Computed values

Calculations on the nitrogen recoil atom in Si3N4 (β-Si3N4-type cell of 182 atoms at 0 K, struck atom on a triad axis and bound to 3 Si atoms, momentum transfer ∥ [0.03 -0.27 0.24 1], 41° from the direction toward a bonded atom, along a line at a perpendicular distance of 0.9 Å from the N atom 2.7 Å in front) with r2SCAN molecular dynamics (remark: not checked against measurements) yield a threshold displacement energy (for any lasting damage) of 16.4 eV and a threshold displacement energy (for a Frenkel pair, not necessarily of the struck atom) of 16.4 eV.
With r2SCAN molecular dynamics, we obtain for the aluminum recoil atom in AlN in P63mc (wurtzite structure, bonded to 4 N, 192-atom cell at 0 K, kicked along [0.78 0.11 -0.89 -1], 52° from pointing at a bonded neighbour, on a line that passes 1.0 Å from the Al atom 4.2 Å ahead) (remark: not checked against measurements) a threshold displacement energy (for any lasting damage) of 41.0 eV and a threshold displacement energy (for a Frenkel pair, not necessarily of the struck atom) of 41.0 eV.